Calculated properties

Q: What does ωB97X-D3(BJ) give for gaseous GeF2Cl⁻ (singlet, anion of: chlorodifluorogermyl radical)?
A: The Hirshfeld charge on the Ge atom is 0.10 e, the Hirshfeld charge on each F atom is -0.35 e and the Hirshfeld charge on the Cl atom is -0.40 e.

Q: What does optB88-vdW//r²SCAN+rVV10 give for H2O adsorbed on a full inhibitor layer of bis(dimethylamino)dimethylsilane (bound by SiMe2(NMe2)2 + H* → SiC4H12N* + C2H7N; 0.7 per nm²) on methylated amorphous SiO$_{2}$ with 2.8 × 10¹⁴ Si-CH$_{3}$/cm² and 1.4 × 10¹⁴ OH/cm² (SiOCH model) (supercell area of 1.45 nm²) (remark: r2SCAN+rVV10 missed its lab check on layers' densities and losses; one patch of a glass that a learned potential made; the slab may have a lower form)?
A: The molecular adsorption energy (negative if bound) is -0.33 eV.

Q: What does r²SCAN+rVV10 give for BCl$_{3}$ on the Ge(100)-(2×1):H surface, one H on every dimer atom (non-dissociative adsorption, θ = 0.78 nm⁻²)?
A: The net Bader charge on the adsorbate is -0.16 e and the vacuum level shift on adsorption is 0.61 eV.

Q: What does transition-state theory on HSE06-D3(BJ)//r²SCAN+rVV10 give for the etch step (*N)SiF3 + HF(g) + HF(g) → *NH + HF(g) + SiF4(g) (HF breaking the last Si-N back bond, with a second HF as the proton's relay; once the site has reacted with 2 HF) on β-phase Si$_{3}$N$_{4}$ (0001) surface functionalized with OH at 6.0 groups/nm² and NH at 6.0 groups/nm² (in-plane cell area of 1.50 nm²) (remark: r2SCAN+rVV10 missed its lab check on barriers; the surface is metastable, as it has a lower form)?
A: The log10 of the rate constant of crossing the barrier in s⁻¹ (from the adsorbed state, 25 °C) is -14.7, the log10 of the rate constant of crossing the barrier in s⁻¹ (from the adsorbed state, 250 °C) is -3.4 and the log10 of the rate constant of crossing the barrier in s⁻¹ (from the adsorbed state, 600 °C) is 2.6.

Q: What does LAK on r²SCAN geometries give for an O atom (bonded to 1 In and 2 Ga; to 2 In and 2 Ga without the defect; 2.34 Å from the defect) at interstitial H (charge -1; as a hydroxyl; nearest metals Zn at 2.2 Å, Zn at 2.3 Å, Ga at 2.4 Å, In at 2.7 Å and In at 3.0 Å) in InGaZnO$_{4}$ in the amorphous state (remark: such values missed their lab check; a learned potential made the glass; it may ionize in a larger cell; metals trap two of the electrons, and in HSE06 such forms are almost never as stable as charge +1; includes a lasting rearrangement of the glass; the sign means little, as η is near 1)?
A: The quadrupole coupling C_Q of ¹⁷O is 3.86 MHz.

Task: estimate the LAK on r²SCAN geometries result for a Ga atom (bonded to 5 O at 1.89 to 1.99 Å) in a-In-Ga-O (cation ratio In:Ga = 1:2) (quenched sample no. 1, free of defects) (remark: such values missed their lab check; a learned potential made the glass).
Answer: quadrupole coupling C_Q of ⁷¹Ga 20.2 MHz

Q: What does binary-encounter-Bethe (BEB) theory on Hartree-Fock orbitals with an ωB97M-V threshold give for gaseous MgCl(OSiMe3) (name: chloro(trimethylsiloxo)magnesium) (remark: not checked against measurements)?
A: The total electron-impact ionization cross section at 70 eV is 19.0 Å², the total electron-impact ionization cross section at 100 eV is 18.3 Å², the total electron-impact ionization cross section at 200 eV is 14.3 Å², the total electron-impact ionization cross section at 500 eV is 8.27 Å² and the total electron-impact ionization cross section at 1000 eV is 4.98 Å².

Task: estimate the CCSD(T)//ωB97X-D3(BJ) result for the electron-induced heterolytic cleavage AlH$_{2}$(PH$_{3}$) → AlH(PH$_{3}$)⁺ + H⁻ in the gas phase (remark: not checked against measurements).
Answer: thermochemical threshold energy at 0 K 8.64 eV

Task: estimate the RPBE + dilute-defect thermodynamics result for cubic nickel disilicide in Fm-3m, #225 (0.2 atomic percent excess nickel) (remark: the same calculation in r2SCAN missed its lab check on diffusion in compounds; which defect holds an off-stoichiometry is unsure).
Answer: effective activation energy at 300 °C of diffusion by the Ni vacancy, formation plus migration 3.26 eV, effective activation energy at 300 °C of diffusion by the Si vacancy, formation plus migration 1.58 eV, effective activation energy at 300 °C of diffusion by the Ni antisite-vacancy pair, formation plus migration 1.76 eV, effective activation energy at 300 °C of diffusion by the divacancy, formation plus migration 2.99 eV, effective activation energy at 300 °C of diffusion by the Ni interstitial, formation plus migration 2.94 eV and effective activation energy at 300 °C of diffusion by the Si interstitial, formation plus migration 4.17 eV

Q: What does rev-vdW-DF2 give for substitutional Au on the Mo site in freestanding 2H-MoSe$_{2}$ monolayer (remark: such values missed their lab check)?
A: The transition level above valence band (0/-1) is 0.98 eV, the transition level below conduction band (0/-1) is 0.51 eV, the transition level relative to the vacuum level (0/-1) is -4.55 eV, the transition level above valence band (-1/-2) is 1.87 eV, the transition level below conduction band (-1/-2) is -0.37 eV and the transition level relative to the vacuum level (-1/-2) is -3.67 eV.

Q: What does rev-vdW-DF2 give for the reaction Ru(C6H6)(chd)* → Ru(cyclo[CCHCHCHCHCH])(chd)* + H* on Ru(0001) precovered with 1.3 C6H6 per nm² (1.59 nm² cell, chd: 1,3-cyclohexadiene) (remark: this method missed its lab check on clean surfaces' barriers; the barrier may be too high, as the path starts above the reactants' lowest state; the clean surface's cell may differ in width)?
A: The energy of the transition state less that on the clean surface, both relative to the gas is 0.45 eV.

Task: estimate the PBEsol (partly with r²SCAN force constants) + T-matrix and Boltzmann transport result for Na$_\text{B}$ in c-boron nitride (charge state -2, free-carrier scattering neglected, defect concentration 1 × 10²⁰ cm⁻³) (remark: the same calculation in r2SCAN missed its lab check on dopants that give free carriers; the defect's scattering is probably a little low).
Answer: lattice thermal conductivity at 200 K 607 W/(m K), lattice thermal conductivity at 400 K 299 W/(m K) and lattice thermal conductivity at 600 K 248 W/(m K)